First-principles data

At the r2SCAN+rVV10 + SOC level, Cl on an outer site of N in free-standing monolayer MoSi2N4 (remark: an unsure charge correction; such values missed their lab check) shows a transition level ε(2+/0) measured from the VBM of -0.46 eV, a transition level ε(2+/0) measured down from the CBM of 2.36 eV, an ε(+2/0) vs. vacuum of -5.93 eV, a transition level ε(−/2−) measured from the VBM of 2.39 eV, a transition level ε(−/2−) measured down from the CBM of -0.49 eV and an ε(-1/-2) vs. vacuum of -3.08 eV.

At the PBE0-D3(BJ)//ωB97X-D3(BJ) level, gas-phase negative ion formation via e⁻ + AlOBr → AlBr⁻ + O (remark: not checked against measurements) shows a reaction threshold energy from thermochemistry at 0 K of 3.78 eV.

At the r2SCAN ΔSCF level, an N atom (bonded to 5 Ti at 2.06 to 2.15 Å; 3.1 Å from the defect's centre; in the electrode's outer plane) at F on O's site (1.9 Å into the amorphous HfO2 from the electrode's outer plane) in a stack of amorphous HfO2 between TiN(001) electrodes with 5.2 more O per nm² (remark: atoms' shifts narrowly missed their lab check; one small model of the interface; the stack has a lower, rebuilt form) shows a N 1s core-level shift relative to the same atom in the defect-free structure of 0.12 eV.

According to PBE0-D3(BJ)//ωB97X-D3(BJ), the reaction TaH5(g) + e⁻ → TaH4(g) + H⁻(g) (remark: not checked against measurements) has a reaction threshold energy from thermochemistry at 0 K of 2.01 eV.

According to HSE06 ΔSCF on r2SCAN geometries, the (Cl_O + v_O) complex in cuprite Cu2O (charge -1, atom: Cu with 1 Cl at 2.15 Å and 5 Cu at 2.34 to 2.65 Å, part of the defect) (remark: such values missed their lab check, which had only other elements) has a ΔE_B(Cu 2p) relative to the perfect crystal of -0.31 eV.

At the ωB97M-V//r2SCAN+rVV10 level, the reaction [C5H7O2]* + Mo(CO)6 → [C5H7O2]Mo(CO)5* + CO at a full inhibitor layer of acetylacetone (enol) (bound by Hacac + OH* → C5H7O2* + H2O; 3.6 per nm²), less one molecule per cell, on amorphous Al2O3 with 7.2 OH/nm² (cell footprint 1.11 nm²) (remark: not checked against measurements; one patch of a glass that a learned potential made; the slab has a lower form) shows an apparent activation energy relative to the separated reactants of 0.76 eV, a reaction barrier from the adsorbed state of 1.30 eV, an E(adsorbed products) − E(separated reactants) of 0.27 eV and a ΔE, separated reactants → separated products of 0.39 eV.

At the r2SCAN-D4//ωB97X-D3(BJ) level, gaseous TiHCl⁻ (quartet, anion of: chlorohydridotitanium) (remark: a ground state's spin is unsure) shows an electronic energy of the S = 1/2 state relative to the S = 3/2 state of 0.27 eV.

According to RPBE//rev-vdW-DF2, the reaction SiBr2Cl* → SiBr2* + Cl* on Si-terminated tetragonal WSi2(112) (remark: not checked against measurements) has a reaction energy for separately adsorbed reactants and products of -0.26 eV.

According to ωB97M(2)//PBE0-D3(BJ), the gas-phase reaction Ba(MeCp)2 → Ba(MeCp) + MeCp (remark: not checked against measurements) has a bond dissociation energy at 298 K (as an enthalpy) of 360.5 kJ/mol.

At the transition-state theory on rev-vdW-DF2//r2SCAN+rVV10 level, the reaction B2H6 → B2H5* + H* on bare Si(100) in the p(2×2) buckled-dimer reconstruction (A = 1.18 nm², P = 10 Pa) (remark: this method missed its lab check on sticking probabilities; a by-product's leaving isn't counted; a lower path may exist; other bonds change too; the product can fall back, so it assumes a further step that takes 1 s) shows a log10 of the site-normalized net reaction rate in s⁻¹ at 150 °C, with competing channels neglected of 4.3, a log10 of the site-normalized net reaction rate in s⁻¹ at 250 °C, with competing channels neglected of 3.0, a log10 of the site-normalized net reaction rate in s⁻¹ at 350 °C, with competing channels neglected of 0.7 and a log10 of the site-normalized net reaction rate in s⁻¹ at 450 °C, with competing channels neglected of -1.0.

According to B2GP-PLYP-D3(BJ)//ωB97X-D3(BJ), the gas-phase dissociative ionization e⁻ + Al(NEtMe2) → Al + NEtMe2⁺ + 2 e⁻ (remark: not checked against measurements) has a reaction threshold energy from thermochemistry at 0 K of 8.23 eV.

At the PBEsol level, Al vacancy in Al3Ni (Pnma) (remark: the same calculation in r2SCAN missed its lab check on diffusion in compounds) shows an E_f,eff (300 °C, stoichiometric composition) of 1.59 eV.

According to HSE06 on r2SCAN geometries, an O atom (bonded to 3 Ga; 3.49 Å from the defect) at interstitial H (charge -1; as H on metal; nearest metals In at 1.8 Å, In at 2.0 Å, Ga at 2.8 Å, In at 3.1 Å and Zn at 3.2 Å) in amorphous mixed oxide of indium, gallium and zinc in the atomic proportions 2:2:1 (remark: such values missed their lab check; a learned potential made the glass; usually not the lowest form at this charge) has a ¹⁷O quadrupole coupling C_Q (eQV_zz/h) of 6.16 MHz.

At the PBEsol level, Ca-Si co-doped wurtzite GaN with 8.33% Ca and 8.33% Si on the cation sites ((0001) monodomain film, in-plane biaxial strain -2%, a single quasi-random Ga40Ca4Si4N48 configuration) (remark: the same calculation in r2SCAN+rVV10 missed its lab check) shows an effective piezoelectric coefficient d33,f of a clamped film along the film normal of 1.26 pm/V.

At the PBEsol level, the step edge parallel to [1-10] between (110) terraces of AlRu (Pm-3m, No. 221) (not reconstructed, height of one monolayer) (remark: not checked against measurements; not converged with the slab's thickness or the k-mesh; not resolved from the numerical error) shows a prefactor A of the repulsive energy per unit length A/w² between steps a distance w apart of 328 meV Å.

At the DD-PBE0 on HSE06 geometries level, the (Si_Ga + O_i) complex in ZnGaInO4 (P2/m, No. 10) (Ga and Zn ordered in rows, charge 0, spin 1/2, about C1 symmetry, nucleus: Ga with 5 O at 1.83 to 2.16 Å, 3.46 Å from the atom with the most spin) (remark: this charge is never the stable one; the isotropic part lacks core polarization) shows a ⁶⁹Ga isotropic hyperfine coupling of -44.8 MHz and an axial hyperfine coupling constant b of ⁶⁹Ga (with A∥ = a + 2b) of 2.89 MHz.